Compound, Space group, Case, Functional, Remark, Result
tetragonal NaK₂I₃, I4/mmm, -, GGA-PBEsol, -, lowest Γ-point phonon frequency excluding acoustic modes (imaginary reported as negative) 25.93 cm-1; ⟨ε_∞⟩ 3.104; static refractive index n(0) averaged over directions 1.762; optical anisotropy Δn (n_e − n_o) -0.002
tetragonal Cd₅SSe₄, I-4, -, GGA-PBEsol, -, lowest Γ-point phonon frequency excluding acoustic modes (imaginary reported as negative) 46.72 cm-1
monoclinic Ga₂SbB₂P₅, Cm, in the unit cell of Ga₂AlB₂P₅, r²SCAN, -, calculated band gap E_g 0.00 eV
monoclinic Cs₂CaCd₂Te₄, C2/m, -, DD-PBE0, -, calculated min. direct gap 2.602 eV
rhombohedral Mg₃Zn₂S₃Se₂, R3m, under an applied pressure of 3 GPa, CAM-B3LYP, -, calculated band gap E_g 6.02 eV
tetragonal ZnO, P4₂/mnm, "+2.4% [001] uniaxial strain, lateral dimensions fixed", rigid-ion Morse (force field), -, ΔE vs. the undeformed cell 4.970 meV/atom; uniaxial stress σ (positive in tension) 5.341 GPa
cubic LiTaRuGe, F-43m, in the unit cell of LiTaRuSn, r²SCAN, -, calculated min. direct gap 1.704 eV
tetragonal NaLiSeO₄, I-4, -, GGA-PBEsol, doubtful, orientationally averaged effective hole mass (harmonic average) 7.530 m_e
GaBr2I, C2/m, -, HSE06+D3, without LO-TO splitting, highest phonon wavenumber at q = 0 (without LO–TO splitting) 313 cm-1
rhombohedral Hg₂Zn₃S₄Se, R3m, -, GGA-PBEsol, -, G_H 23.07 GPa; Young's modulus E in the Hill approximation 61.93 GPa; C11 91.21 GPa; C12 48.08 GPa; C13 47.14 GPa; C33 128.7 GPa
tetragonal SrIr₂In₂, I4/mmm, -, PET-OMat-S (machine-learned potential), without LO-TO splitting, highest phonon wavenumber at q = 0 (without LO–TO splitting) 206 cm-1
tetragonal Li₂SnGeS₄, I-42m, -, PET-MAD-S 1.6 (machine-learned potential), -, lowest Γ-point phonon frequency excluding acoustic modes (imaginary reported as negative) -94.75 cm-1
CdI2-type SiS₂, -, uniaxially strained by +0.75% along [11-20], r²SCAN+rVV10, -, ΔE vs. the undeformed cell 0.611 meV/atom; uniaxial stress σ (positive in tension) 1.479 GPa
Ba2ZrPbO6, Fm-3m, -, vdW-DF-C09, -, cell volume per atom 15.4 A^3/atom
Cu3Au-type ZnPt₃, -, in the unit cell of CoPt₃, r²SCAN+SOC, -, calculated band gap E_g 0.00 eV
orthorhombic Pd₆In₃HfGa₂, Cmmm, -, GGA-PBEsol, -, cell volume per atom 16.3 A^3/atom